DFT results

Calculations on an O atom (of a hydroxyl; neighbours Ga at 1.81 Å (which has 4 O), Zn at 1.98 Å (4 O); H at 0.966 Å; 0.97 Å from the defect) at interstitial H (charge +1; as a hydroxyl; nearest metals Ga at 2.4 Å, Zn at 2.6 Å, Ga at 3.2 Å, In at 3.2 Å and Ga at 3.4 Å) in underdense amorphous InGaZnO₄ of density 4.75 g/cm³ with r²SCAN ΔSCF (remark: a learned potential made the glass; includes a lasting rearrangement of the glass; without the cell's charged background, about 0.2 eV higher per unit of positive charge) yield a core-electron binding energy shift ΔCEBE of O 1s from the O mean in the defect-free film of 1.65 eV.